## tetragonal Pd8In2Se (P4/mmm, tetragonal)
AM05 results
mean density of states in a window of roughly ±0.4 eV centred on EF: 0.353 states/eV per atom

## rhombohedral CoFe (R-3m, rhombohedral)
PBEsol results
mean density of states in a window of roughly ±0.4 eV centred on EF: 1.212 states/eV per atom
spin polarization near the Fermi level: -46.75 %
largest atomic spin magnetic moment: 2.507 μB
experiment: CoFe (Pm-3m): ordered moment 2.9 μB (for Fe, ordered alloy, neutron diffraction and magnetometer)

## orthorhombic Pd4PbSi (Pmmn, orthorhombic)
WC results
mean density of states in a window of roughly ±0.4 eV centred on EF: 0.489 states/eV per atom

## cubic Nb4Co7Ge6 (Im-3m, cubic)
LAK results
mean density of states in a window of roughly ±0.4 eV centred on EF: 0.363 states/eV per atom
spin polarization near the Fermi level: -16.55 %
largest atomic spin magnetic moment: 1.449 μB

## hexagonal BaHfNi4Al6 (P6/mmm, hexagonal)
revTPSS results
mean density of states in a window of roughly ±0.4 eV centred on EF: 0.584 states/eV per atom

## monoclinic Pt6CoNiSi8 (Cm, monoclinic), under biaxial strain of +3% in the (001) plane
PBEsol results
mean density of states in a window of roughly ±0.4 eV centred on EF: 0.297 states/eV per atom
mean in-plane normal stress in the tension-positive convention: 8.656 GPa

## tetragonal AgNaO (P4/mmm, tetragonal), under an applied pressure of 2.5 GPa
PBE results
remark: doubtful
mean density of states in a window of roughly ±0.4 eV centred on EF: 0.092 states/eV per atom

## tetragonal Ru2Sn3
PBEsol results
mean density of states in a window of roughly ±0.4 eV centred on EF: 0.129 states/eV per atom

## TiNbAlC (P-3m1), -4.5% uniaxial strain along [0001]
LAK results
mean density of states in a window of roughly ±0.4 eV centred on EF: 0.337 states/eV per atom

## trigonal TaNbC (P3m1, trigonal), +3% uniaxial deformation along [0001]
PW91 results
mean density of states in a window of roughly ±0.4 eV centred on EF: 0.370 states/eV per atom

## Mn2SiO4 (Fd-3m), on the lattice of Co2SiO4
AM05 results
remark: doubtful
mean density of states in a window of roughly ±0.4 eV centred on EF: 0.395 states/eV per atom
spin polarization near the Fermi level: 50.88 %

## cubic CuRh2O4 (Fd-3m, cubic), +0.75% uniaxial deformation along [110]
AM05 results
remark: doubtful
mean density of states in a window of roughly ±0.4 eV centred on EF: 0.655 states/eV per atom
spin polarization near the Fermi level: -16.47 %